Computed values

| formula | space group | method | result |
|---|---|---|---|
| BeZrIrAl | #216 | DFT-r2SCAN | mass density 8.890 g/cm³; mean nearest-neighbour distance 2.686 Å; cell length a 6.203 Å; average Be-site bond length (8 nearest neighbors) 2.686 Å |
| ScBN2 | #156 | evGW0@r²SCAN | theoretical electronic band gap 3.21 eV |
| CaLaAlS4 | #11 | PET-MAD-S 1.6 (machine-learned potential) | volume 23.6 Å^3/atom |
| Hf2ZrSn2Te10 | P-3m1 | HSE06+D3(BJ) | N(E) within ~0.4 eV of EF 0.168 states/eV per atom |